Q: What does r²SCAN give for YScTe3Se in P-1?
A: The compression modulus is 40 GPa.

Q: What does r²SCAN give for aluminum monoxycarbide in Pna2$_{1}$?
A: The compression modulus is 165 GPa.

Task: estimate the r²SCAN result for RuP4 in C2/c.
Answer: compression modulus 157 GPa

Q: What does r²SCAN give for GaSi$_{4}$As in Imm2?
A: The compression modulus is 86 GPa.

Q: What does r²SCAN give for Zn$_{2}$Al$_{2}$SnAs$_{4}$Se in I$\bar{4}$m2?
A: The compression modulus is 66 GPa.

Q: What does r2SCAN+rVV10 give for BiScSe in P4/nmm?
A: The compression modulus is 55 GPa.

Q: What does r2SCAN+rVV10 give for AlVS$_{4}$ in I222?
A: The compression modulus is 18 GPa.

Task: estimate the GGA-PBEsol result for anti-rutile dititanium nitride.
Answer: compression modulus 220 GPa